First-principles data

crystal; space group; system; theory; remark; result
amorphous In-Zn oxide (In:Zn = 1:2); -; "Zn atom (bonded to 4 O; 2.86 Å from the defect) at interstitial H (charge -1; as a hydroxyl; nearest metals In at 2.6 Å, Zn at 2.7 Å, In at 2.8 Å, Zn at 2.8 Å and Zn at 2.9 Å)"; DFT-r2SCAN; "not checked against measurements; a learned potential made the glass; metals trap two of the electrons, and in HSE06 such forms are almost never as stable as charge +1; includes a lasting rearrangement of the glass; without the cell's charged background, about 0.2 eV higher per unit of positive charge; with the core hole its sign may differ"; "initial-state Zn 1s core-level binding energy shift relative to the Zn average in the defect-free film 0.10 eV; initial-state contribution to the Zn 1s binding energy shift, referenced to the same atom with no defect present 0.05 eV"
silicon carbide; F-43m, no. 216; lattice C atom given an initial recoil energy, bonded to 4 Si, 184-atom cell at 0 K, kicked about 3° off [111], 68° from pointing at a bonded neighbour, on a line that passes 1.6 Å from the Si atom 3.2 Å ahead; r²SCAN molecular dynamics; not checked against measurements; "stored energy E_stored of the relaxed displacement damage from a primary knock-on atom of 20.6 eV 6.45 eV; stored energy E_stored of the relaxed displacement damage from a primary knock-on atom of 22.6 eV 11.46 eV; stored energy E_stored of the relaxed displacement damage from a primary knock-on atom of 24.8 eV 11.46 eV"
β-ZrF4(100); -; reaction Zr(OiPr)3* + F* → Zr vacancy + ZrF(OiPr)3(g) at a top Zr atom (originally bonded to 6 F), 1.54 nm² cell; ωB97M-V//r²SCAN+rVV10; "not checked against measurements; a state may be metastable"; etch product desorption energy 4.13 eV
gaseous n-C4H10⁺; -; doublet, cation of: butane; ωB97X-D3(BJ); -; vibrational zero-point energy 3.456 eV